Calculations on AlGa2N2As (P3m1) with GGA-PBEsol yield a ΔEf of -0.4 eV atom⁻¹. Calculations on ordered Mg0.5Zn0.5Pd (P4/mmm) with vdW-DF3-opt1 (remark: doubtful: it includes the strain energy of another functional's geometry) yield a ΔEf of -0.7 eV atom⁻¹. Calculations on BiAu2Ag2In2Sb (Amm2) with HSE (remark: doubtful: it includes the strain energy of another functional's geometry) yield a ΔEf of 0.0 eV atom⁻¹. With HSE, we obtain for Pt10AlTiP2 (I4/mmm) (remark: doubtful: it includes the strain energy of another functional's geometry) a ΔEf of -0.8 eV atom⁻¹. Calculations on CoPt3 (I4/mmm) with r²SCAN+rVV10 (remark: doubtful: it includes the strain energy of another functional's geometry) yield a ΔEf of -0.1 eV atom⁻¹. With HSE, we obtain for Al2Ga2B2As5P (C2) a ΔEf of -0.2 eV atom⁻¹. Calculations on U2SbAsSe2 (P21/m) with GGA-PBEsol yield a ΔEf of -0.8 eV atom⁻¹. Calculations on Ga2Ru2La2C (C2/m) with N12 (remark: doubtful: it includes the strain energy of another functional's geometry) yield a ΔEf of -0.5 eV atom⁻¹. With MS1, we obtain for CrTiN (P4/nmm) (remark: doubtful: it includes the strain energy of another functional's geometry) a ΔEf of -1.1 eV atom⁻¹. Calculations on ordered Mg2Si0.5Ge0.5O4 (Pmc21) with r²SCAN yield a ΔEf of -2.9 eV atom⁻¹. With PET-OMat-S (machine-learned potential), we obtain for Cu5Ag2 (R-3m) a ΔEf of 0.1 eV atom⁻¹. Calculations on V2Ti2C3 (C2/m) with GGA-PBEsol yield a ΔEf of -0.8 eV atom⁻¹. Calculations on Hf8C3As2N3 (P-3m1) with GGA-PBEsol yield a ΔEf of -1.4 eV atom⁻¹. Calculations on KHSe3 (P-1) with r²SCAN (remark: doubtful: it includes the strain energy of another functional's geometry) yield a ΔEf of -0.4 eV atom⁻¹. With PET-MAD-S 1.6+D3(BJ) (machine-learned potential), we obtain for In2CaTe3S (C2) a ΔEf of -0.9 eV atom⁻¹. With r²SCAN+rVV10, we obtain for VHf2S4Se2 (C2/m) (remark: doubtful: it includes the strain energy of another functional's geometry) a ΔEf of -1.5 eV atom⁻¹.